First-principles data

According to PBEsol, CuInCr2Se6 (space group R3) has a magnetic moment of 0.44 μB per atom.